r2SCAN meta-GGA predicts that Co2PdBi2 (I4/mmm) has a D_calc of 11.21 g/cc, an energy above the lowest-energy combination of other phases of 398 meV per atom, a cohesive energy of the solid of 3.35 eV per atom and a density of states at the Fermi level of 0.56 per eV per atom.